First-principles data

PET-MAD-S 1.6 (machine-learned potential) gives ZnCd2Te3 (space group Cmc21) a formation energy of -0.58 eV/atom.

DFT-PBEsol predicts that a (100)-oriented surface of MgSc2Au2 (space group P4/mbm) (19.1-Å-thick slab) has a work function of 3.60 eV.

DFT (r2SCAN) predicts that ZrAuCu4 (space group F-43m) (remark: doubtful: the average over energy may be far from the value at the Fermi level itself, and can even change the other way) has a density of states within about 0.4 eV of the Fermi level of 0.425 states/eV per atom.

HSEsol gives a (100)-oriented surface of Cs2UO4 (space group I4/mmm) (8.7-Å-thick slab) a calculated smallest direct gap of 3.495 eV.

AM05 gives a neutral Te vacancy (site 5 of 8) in MgCd5Hg2Te8 (space group Pm) (32-atom cell) a density of states within about 0.4 eV of the Fermi level of 0.191 states/eV per atom.

hybrid DFT (HSE06) predicts that a (110) surface slab of RhPt2Al3 (~8 Å thick, outermost Al replaced by Ru) has a calculated band gap of 0.00 eV.

optB88-vdW gives the (11-20) surface of YPt2Al (space group R-3m) (6.5 Å film) (remark: doubtful: it includes the strain energy of another functional's geometry) a surface energy of 1.59 J/m2.

DFT (LDA) gives a neutral Se monovacancy in CdHg3SeTe3 (space group Amm2) (32-atom simulation cell, with respect to the elemental phases) (remark: doubtful: it includes the strain energy of another functional's geometry) a formation energy of 3.04 eV.

r²SCAN+rVV10 predicts that the (110) surface of LiTaCoGa (space group F-43m) (8.3 Å film) has a surface energy of 2.43 J/m2.

Experiment gives RuO2 (tetragonal, P42/mnm) a formation enthalpy of -305 kJ/mol (298 K). DFT (LDA) gives RuO2 (space group C2/m) (remark: doubtful: it includes the strain energy of another functional's geometry) a formation energy of -1.35 eV/atom.

DFT-PBEsol gives LaAu4 (space group I4/mmm) a volume of 20.9 Å³/atom.

AM05 gives the (11-20) surface of LaNiO3 (space group R-3c) (5.4 Å film) (remark: doubtful: it includes the strain energy of another functional's geometry) a surface energy of 1.18 J/m2.